Simulation summary

Formula	Space group	System	Functional	Remark	Result
HfZr4TiN6	P3m1	Se_N (site 1 of 6), 1 in 18	MACE-MPA-0 (machine-learned potential)	-	substitution energy E_sub 3.18 eV
RaMnTeO6	P312	neutral O vacancy, 27-atom cell, from the pure elements	r2SCAN meta-GGA	-	formation energy E_f 3.19 eV
BeCdSe2 (010)	Pmc21	20.9 Å film	HSE12s	-	computed Eg 2.67 eV
Sr3Al2Ge2 (010)	Immm	12.0 Å film	HSE06 hybrid DFT	doubtful: it includes the strain energy of another functional's geometry	E_surf 0.86 J m⁻²